[HSE06 hybrid DFT] K2 Pt3 Se6 Sn1 (P-3m1): computed lowest direct bandgap = 2.05 eV, computed energy gap including spin-orbit interaction = 2.00 eV
[HSE06 hybrid DFT] Hf1 K4 Se4 (P42/nmc): computed lowest direct bandgap = 3.68 eV